When an O atom (bonded to 2 In and 1 Ga; 3.58 Å from the defect) at interstitial H (charge -1; as H on metal; nearest metals Zn at 1.7 Å, Ga at 1.9 Å, Zn at 2.6 Å, Ga at 2.9 Å and In at 3.0 Å) in amorphous In-Ga-Zn-O (In:Ga:Zn = 1:2:1) is calculated with LAK on r2SCAN geometries (remark: such values missed their lab check; a learned potential made the glass; usually not the lowest form at this charge; includes a lasting rearrangement of the glass), the ¹⁷O quadrupole coupling constant (C_Q) is 4.79 MHz.
We ran HSE06 on r2SCAN geometries on an O atom (neighbours Ga at 1.84 Å (which has 4 O), In at 2.10 Å (6 O), In at 2.12 Å (5 O); 2.5 Å from the defect) at interstitial H (charge -1; as H on metal; nearest metals Zn at 1.8 Å, In at 2.0 Å, In at 2.4 Å, Ga at 2.7 Å and Ga at 2.7 Å) in amorphous InGaZnO4 quenched at 3 K/ps (remark: such values missed their lab check; a learned potential made the glass; usually not the lowest form at this charge) and found that its ¹⁷O quadrupole coupling constant (C_Q) is 3.82 MHz and its η (EFG) is 0.42.
When an O atom (bonded to 1 Ga and 3 Zn; 3.05 Å from the defect) at interstitial H (charge +1; as a hydroxyl; nearest metals Zn at 2.3 Å, Ga at 2.4 Å, Ga at 2.8 Å, Zn at 3.0 Å and Zn at 3.1 Å) in amorphous Ga-Zn-O with Ga:Zn = 1:2 is calculated with HSE06 on r2SCAN geometries (remark: such values missed their lab check; a learned potential made the glass; includes a lasting rearrangement of the glass), the ¹⁷O quadrupole coupling constant (C_Q) is -3.18 MHz.
We ran LAK on r2SCAN geometries on an O atom (bonded to 2 In and 2 Zn; 3.75 Å from the defect) at an O vacancy (charge 0; the missing O was bonded to 2 In, 1 Ga and 1 Zn; nearest metals In at 1.6 Å, In at 2.0 Å, Zn at 2.5 Å, Ga at 2.8 Å and Zn at 3.6 Å) in amorphous In-Ga-Zn-O (In:Ga:Zn = 5:1:3) (remark: such values missed their lab check; a learned potential made the glass) and found that its ¹⁷O quadrupole coupling constant (C_Q) is -2.12 MHz.
We ran LAK on r2SCAN geometries on an O atom (bonded to 4 In; 3.13 Å from the defect) at an O vacancy (charge +2; the missing O was bonded to 2 In and 1 Zn; nearest metals In at 2.2 Å, Zn at 2.4 Å, In at 2.4 Å, In at 3.1 Å and Zn at 3.2 Å) in amorphous In-Ga-Zn-O (In:Ga:Zn = 2:1:1) (remark: such values missed their lab check; a learned potential made the glass) and found that its ¹⁷O quadrupole coupling constant (C_Q) is -1.84 MHz.
We ran LAK on r2SCAN geometries on an O atom (bonded to 1 In and 2 Ga; 2.81 Å from the defect) at interstitial H (charge -1; as H on metal; nearest metals In at 1.9 Å, Ga at 2.4 Å, In at 2.6 Å, Ga at 2.9 Å and In at 3.0 Å) in amorphous In-Ga-O with In:Ga = 2:1 (remark: such values missed their lab check; a learned potential made the glass; usually not the lowest form at this charge) and found that its ¹⁷O quadrupole coupling constant (C_Q) is -4.32 MHz.
We ran r2SCAN with semicore states on an O atom (bonded to 2 Ga and 1 Zn at 1.88 to 1.98 Å) in amorphous In-Ga-Zn-O (In:Ga:Zn = 1:3:2) (no defects, quench #2) (remark: such values missed their lab check; a learned potential made the glass) and found that its ¹⁷O quadrupole coupling constant (C_Q) is 4.53 MHz.
When an O atom (bonded to 2 In and 1 Ga at 1.87 to 2.21 Å) in amorphous In-Ga oxide (In:Ga = 1:1) (defect-free, quenched sample 1) is calculated with LAK on r2SCAN geometries (remark: such values missed their lab check; a learned potential made the glass), the ¹⁷O quadrupole coupling constant (C_Q) is 3.61 MHz.
We ran LAK on r2SCAN geometries on an O atom (bonded to 4 In at 2.11 to 2.60 Å) in amorphous In-Ga-O with In:Ga = 3:1 (no defects, quench #2) (remark: such values missed their lab check; a learned potential made the glass) and found that its ¹⁷O quadrupole coupling constant (C_Q) is 2.35 MHz.
We ran LAK on r2SCAN geometries on an O atom (bonded to 3 In and 1 Zn; to 3 In without the defect; 3.20 Å from the defect) at interstitial H (charge -1; as a hydroxyl; nearest metals Zn at 2.4 Å, Zn at 2.5 Å, In at 2.5 Å, Zn at 2.5 Å and In at 2.9 Å) in amorphous In-Ga-Zn-O (In:Ga:Zn = 5:1:6) (remark: such values missed their lab check; a learned potential made the glass; metals trap two of the electrons, and in HSE06 such forms are almost never as stable as charge +1; includes a lasting rearrangement of the glass; the sign means little, as η is near 1) and found that its ¹⁷O quadrupole coupling constant (C_Q) is -2.69 MHz.
When an O atom (bonded to 3 In; 3.81 Å from the defect) at interstitial H (charge +1; as a hydroxyl; nearest metals In at 2.4 Å, In at 2.8 Å, In at 2.8 Å, In at 2.9 Å and Ga at 3.0 Å) in amorphous In-Ga-Zn-O (In:Ga:Zn = 4:1:1) is calculated with HSE06 on r2SCAN geometries (remark: such values missed their lab check; a learned potential made the glass), the ¹⁷O quadrupole coupling constant (C_Q) is 5.64 MHz.
We ran LAK on r2SCAN geometries on an O atom (bonded to 3 In; 2.65 Å from the defect) at interstitial H (charge +1; as a hydroxyl; nearest metals In at 2.7 Å, In at 2.7 Å, In at 2.7 Å, In at 2.8 Å and In at 2.9 Å) in amorphous In2O3 (remark: such values missed their lab check; a learned potential made the glass) and found that its ¹⁷O quadrupole coupling constant (C_Q) is 4.51 MHz.
We ran r2SCAN on an O atom (bonded to 3 In and 1 Zn; 3.94 Å from the defect) at interstitial H (charge +1; as a hydroxyl; nearest metals Zn at 2.5 Å, Zn at 2.5 Å, In at 2.8 Å, In at 2.9 Å and In at 3.1 Å) in amorphous In-Zn-O with In:Zn = 1:1 (remark: such values missed their lab check; a learned potential made the glass; the sign means little, as η is near 1) and found that its ¹⁷O quadrupole coupling constant (C_Q) is -2.51 MHz and its η (EFG) is 0.94.
We ran LAK on r2SCAN geometries on an O atom (bonded to 1 Ga and 2 Zn at 1.84 to 2.00 Å) in amorphous In-Ga-Zn oxide (In:Ga:Zn = 3:1:2) (defect-free, quenched sample 7) (remark: such values missed their lab check; a learned potential made the glass) and found that its ¹⁷O quadrupole coupling constant (C_Q) is 3.79 MHz.
We ran LAK on r2SCAN geometries on an O atom (bonded to 2 In and 2 Zn; 3.73 Å from the defect) at interstitial H (charge +1; as a hydroxyl; nearest metals Zn at 2.3 Å, In at 2.6 Å, In at 2.6 Å, Zn at 2.6 Å and In at 2.9 Å) in amorphous In-Zn-O with In:Zn = 2:1 (remark: such values missed their lab check; a learned potential made the glass) and found that its ¹⁷O quadrupole coupling constant (C_Q) is -2.97 MHz.
When an O atom (bonded to 1 In and 2 Ga; 3.43 Å from the defect) at interstitial H (charge -1; as a hydroxyl; nearest metals Ga at 2.4 Å, Ga at 2.4 Å, In at 2.5 Å, In at 2.6 Å and Ga at 3.0 Å) in amorphous In-Ga-O with In:Ga = 1:5 is calculated with r2SCAN (remark: such values missed their lab check; a learned potential made the glass; metals trap two of the electrons, and in HSE06 such forms are almost never as stable as charge +1), the ¹⁷O quadrupole coupling constant (C_Q) is 4.42 MHz and the η (EFG) is 0.47.
We ran r2SCAN on an O atom (bonded to 2 In, 1 Ga and 1 Zn; 2.27 Å from the defect) at interstitial H (charge +1; as a hydroxyl; nearest metals Ga at 2.3 Å, Zn at 2.4 Å, Ga at 2.5 Å, Ga at 2.9 Å and In at 3.3 Å) in amorphous In-Ga-Zn-O (In:Ga:Zn = 2:1:2) (remark: such values missed their lab check; a learned potential made the glass; includes a lasting rearrangement of the glass) and found that its ¹⁷O quadrupole coupling constant (C_Q) is -2.35 MHz and its η (EFG) is 0.41.
When an O atom (bonded to 3 In; 2.32 Å from the defect) at an O vacancy (charge +2; the missing O was bonded to 4 In; nearest metals In at 2.1 Å, In at 2.2 Å, In at 2.4 Å, In at 2.8 Å and In at 3.6 Å) in amorphous In-Zn oxide (In:Zn = 5:1) is calculated with LAK on r2SCAN geometries (remark: such values missed their lab check; a learned potential made the glass), the ¹⁷O quadrupole coupling constant (C_Q) is 5.45 MHz.
We ran r2SCAN on an O atom (bonded to 1 Ga and 3 Zn; 3.60 Å from the defect) at interstitial H (charge -1; as a hydroxyl; nearest metals Zn at 2.5 Å, Zn at 2.5 Å, Zn at 2.6 Å, Zn at 2.6 Å and Zn at 3.1 Å) in amorphous Ga-Zn-O with Ga:Zn = 1:5 (remark: such values missed their lab check; a learned potential made the glass; metals trap two of the electrons, and in HSE06 such forms are almost never as stable as charge +1; includes a lasting rearrangement of the glass) and found that its ¹⁷O quadrupole coupling constant (C_Q) is -2.74 MHz and its η (EFG) is 0.58.
We ran r2SCAN on an O atom (bonded to 3 Ga; 2.56 Å from the defect) at interstitial H (charge -1; as H on metal; nearest metals Zn at 1.7 Å, Ga at 1.7 Å, Ga at 3.1 Å, Ga at 3.4 Å and Zn at 3.5 Å) in amorphous In-Ga-Zn-O (In:Ga:Zn = 2:2:1) (remark: such values missed their lab check; a learned potential made the glass; usually not the lowest form at this charge) and found that its ¹⁷O quadrupole coupling constant (C_Q) is 6.49 MHz and its η (EFG) is 0.26.
When an O atom (of a hydroxyl; neighbours Zn at 2.12 Å (which has 4 O), In at 2.19 Å (5 O), In at 2.20 Å (6 O); H at 0.982 Å; 0.98 Å from the defect) at interstitial H (charge +1; as a hydroxyl; nearest metals In at 2.5 Å, In at 2.6 Å, Zn at 2.8 Å, In at 3.1 Å and Ga at 3.3 Å) in amorphous In-Ga-Zn oxide (In:Ga:Zn = 10:1:1) is calculated with LAK on r2SCAN geometries (remark: such values missed their lab check; a learned potential made the glass), the ¹⁷O quadrupole coupling constant (C_Q) is -5.92 MHz and the η (EFG) is 0.42.
When an O atom (bonded to 3 In and 1 Ga; 3.46 Å from the defect) at an O vacancy holding two H (charge +2; as one H on metal and a hydroxyl; the missing O was bonded to 3 In; nearest metals In at 1.8 Å, In at 2.5 Å, In at 2.7 Å, Zn at 3.3 Å and In at 3.5 Å) in amorphous In-Ga-Zn-O (In:Ga:Zn = 3:1:1) is calculated with HSE06 on r2SCAN geometries (remark: such values missed their lab check; a learned potential made the glass), the ¹⁷O quadrupole coupling constant (C_Q) is -2.54 MHz.
When an O atom (bonded to 2 In and 2 Zn at 1.95 to 2.23 Å) in amorphous In-Zn-O with In:Zn = 1:2 (no defects, quench #2) is calculated with LAK on r2SCAN geometries (remark: such values missed their lab check; a learned potential made the glass), the ¹⁷O quadrupole coupling constant (C_Q) is 2.61 MHz.
When an O atom (bonded to 3 Ga; 3.94 Å from the defect) at interstitial H (charge +1; as a hydroxyl; nearest metals Ga at 2.5 Å, Ga at 2.5 Å, Zn at 2.6 Å, Zn at 2.9 Å and Ga at 3.1 Å) in amorphous Ga-Zn-O with Ga:Zn = 5:1 is calculated with HSE06 on r2SCAN geometries (remark: such values missed their lab check; a learned potential made the glass), the ¹⁷O quadrupole coupling constant (C_Q) is 6.27 MHz.
When an O atom (bonded to 1 In and 4 Zn; 3.90 Å from the defect) at interstitial H (charge +1; as a hydroxyl; nearest metals Zn at 2.3 Å, Zn at 2.4 Å, Zn at 2.4 Å, Zn at 2.6 Å and Zn at 2.6 Å) in amorphous In-Zn-O with In:Zn = 1:3 is calculated with r2SCAN (remark: such values missed their lab check; a learned potential made the glass), the ¹⁷O quadrupole coupling constant (C_Q) is -2.01 MHz and the η (EFG) is 0.43.
When an O atom (bonded to 3 In; 2.62 Å from the defect) at an O vacancy holding one H (charge -1; as H on metal; the missing O was bonded to 2 In, 1 Ga and 1 Zn; nearest metals In at 1.5 Å, In at 1.8 Å, In at 2.6 Å, In at 2.8 Å and Ga at 3.4 Å) in amorphous In-Ga-Zn oxide (In:Ga:Zn = 2:3:1) is calculated with r2SCAN (remark: such values missed their lab check; a learned potential made the glass; metals trap two of the electrons, and in HSE06 such forms are almost never as stable as charge +1), the ¹⁷O quadrupole coupling constant (C_Q) is 5.54 MHz and the η (EFG) is 0.59.